{"formula": "GeSi11", "sg": "Cm", "case": "-1.6% biaxial strain in the (001) plane", "xc": "LDA", "strain energy E_s [meV atom⁻¹]": 6.281, "mean in-plane stress σ_∥ (positive = tensile) [GPa]": -3.246}
{"formula": "MoZrGeSi3", "sg": "Amm2", "case": "uniaxial [100] strain of -2.25%, laterally clamped", "xc": "PET-OMAD-S (machine-learned potential)", "strain energy E_s [meV atom⁻¹]": 6.945, "uniaxial stress σ (positive in tension) [GPa]": -6.723}